Crystal & Case & Functional & Remark & Band composition (share of the assigned motion) [%] \\
\hline
NH$_{2}$/NH-terminated β-Si$_{3}$N$_{4}$(0001) (6.0 NH$_{2}$ nm⁻², 6.0 NH nm⁻²) & band of the twist of NH2 bonded to Hf and Si (mixed with the rock of NH2 bonded to Si; the higher in wavenumber of 2 such; one mode per cell) at the reacting site after the step N-H* + N-Hf(NH2)3* → (N)2Hf(NH2)2* + NH3 (earlier: HfCl4 binds at N-H and loses Cl as HCl, then NH3 replaces the grafted group's Cl with NH2, releasing HCl (three times)), 1.5 nm² supercell & r2SCAN+rVV10 & the product may have lower forms & 55 \\
a-InGaZnO$_{4}$ terminated by OH at an areal density of 6.9 nm⁻² & band of the Ga-O stretch of O bonded to Ga and W (one mode per cell) at the reacting site after the step O-H* + WF6 → O-WF5* + HF, 1.2 nm² supercell & r2SCAN+rVV10 & one small patch, and a learned potential made the glass; the product may have lower forms; less sure, as it couples to atoms that were held & 62 \\